Q: What does PBEsol give for HfFe5 (F-43m, cubic) (pressure: 5 GPa) (remark: without LO-TO splitting)?
A: The maximum zone-center phonon frequency (no LO-TO splitting) is 438 cm⁻¹.

Task: estimate the PBEsol result for LaPtIn3 (I4mm, tetragonal) (under biaxial strain of +2% in the (001) plane) (remark: without LO-TO splitting).
Answer: maximum zone-center phonon frequency (no LO-TO splitting) 196 cm⁻¹